Computed values

TS2 for Sc–N cleavage in Sc(OH)F(H2O)-NHSc(OH)2(H2O) (ScN cluster model) by HF + H3O⁺ in water (3 further explicit waters, etchant at 1 mol/L, its parts already together, a path on which the metal first binds the new group; at this point: Sc-N breaks and H transfer) was studied in B3LYP-D4/C-PCM, where its length of the Sc–N bond to the leaving group equals 2.682 angstrom and its imaginary frequency (absolute value) equals 953 cm-1.
Within ωB97X-D3(BJ), the exit-channel complex of the gas-phase silylation Sc(N(CH3)2)3 + SiH4 ⟶ Sc(N(CH3)2)2(SiH3) + HN(CH3)2 (spin singlet) is found to have a Sc–N distance (bond broken in the reaction) of 2.28 angstrom, a MBO(Sc–N) for the bond broken during the reaction of 0.37, a H–Si distance (bond broken in the reaction) of 3.44 angstrom, a MBO(H–Si) for the bond broken during the reaction of 0.00, a Sc–Si separation for the bond created by the reaction of 2.77 angstrom and a Mayer bond index of the Sc-Si bond that the reaction creates of 0.80.
the product complex of the gas-phase protolysis Sc(Me-amd)3 + HCl → Sc(Me-amd)2Cl + HMe-amd (singlet; HMe-amd: N,N'-dimethylacetamidine, Me-amd: N,N'-dimethylacetamidinate) was studied in ωB97X-D3(BJ), where its Sc–N distance (bond broken in the reaction) equals 2.27 angstrom, its MBO(Sc–N) for the bond broken during the reaction equals 0.37, its H–Cl distance (bond broken in the reaction) equals 2.18 angstrom, its MBO(H–Cl) for the bond broken during the reaction equals 0.15, its Sc–Cl separation for the bond created by the reaction equals 2.46 angstrom and its Mayer bond index of the Sc-Cl bond that the reaction creates equals 0.79.